{"compound": "non-crystalline HfO₂ with 6.7 surface OH groups per square nanometer", "system": "(cyclopentadienyl)tris(dimethylamido)hafnium adsorbed on a full inhibitor layer of 1,3-dimethylimidazol-2-ylidene (bound by IMe + H* → C5H9N2*; 0.8 per nm²), 1.19 nm² surface unit cell, gas-phase pressure of 10 Pa", "method": "transition-state theory on ωB97M-V//r2SCAN+rVV10", "remark": "not checked against measurements; it binds more strongly between the inhibitors; one patch of a glass that a learned potential made; with estimated vibrations", "common logarithm of the fraction of sites occupied by the intact molecule at equilibrium at 250 °C, disregarding reactions": -5.8}